Calculated properties

NEVPT2 gives double perovskite La2MgZrO6 a position of the ³T_2(³F) band of Ni²⁺ of 1.03 eV, a Ni²⁺ ³A_2 → ³T_1(F) transition energy of 1.75 eV and a Ni(II) ³T1(P) d–d band energy of 3.34 eV.